Calculated properties

DFT (r2SCAN) run on YGe₃N₅ (P2₁/c, no. 14) finished: E_form = -0.42 eV atom⁻¹
DFT (r2SCAN) run on Lu₃InC (Pm-3m, no. 221) finished: E_form = -0.71 eV atom⁻¹
DFT (r2SCAN) run on Ca₅CAs₂ (P2₁/m, no. 11) finished: E_form = -0.84 eV atom⁻¹
DFT (r2SCAN) run on YAgIn (Pnma, no. 62), non-spin-polarized finished: E_form = -0.50 eV atom⁻¹
DFT (r2SCAN) run on ordered U₂Co₂Ga₀.₅Al₀.₅ (Pmmm, no. 47) finished: E_form = -0.15 eV atom⁻¹
r2SCAN+U run on Fe2VO5 (C2/c) finished: E_form = -1.94 eV atom⁻¹
r2SCAN+rVV10 run on SnNbF6 (C2/m) finished: E_form = -2.98 eV atom⁻¹
DFT (r2SCAN) run on Zr₄PtGa₃ (Imm2, no. 44) finished: E_form = -0.80 eV atom⁻¹
DFT (r2SCAN) run on Cu₄WO₅ (P4₂/mnm, no. 136) finished: E_form = -1.09 eV atom⁻¹
DFT (r2SCAN) run on MnAl₅ (P-62m, no. 189) finished: E_form = -0.09 eV atom⁻¹
DFT (r2SCAN) run on LiThNpO₆ (Pbcn, no. 60) finished: E_form = -2.99 eV atom⁻¹
r2SCAN+rVV10 run on Sn2O4Se (P21) finished: E_form = -1.57 eV atom⁻¹
DFT (r2SCAN) run on LaYb₂N₃ (P6₃/mmc, no. 194) finished: E_form = -1.48 eV atom⁻¹
DFT (r2SCAN) run on Fe2(P2O7)Cl2 (C2) finished: E_form = -1.92 eV atom⁻¹
DFT (r2SCAN) run on AlTi₂N₃ (R3m, no. 160) finished: E_form = -1.70 eV atom⁻¹
r2SCAN+rVV10 run on GaP3N6 (P212121) finished: E_form = -0.58 eV atom⁻¹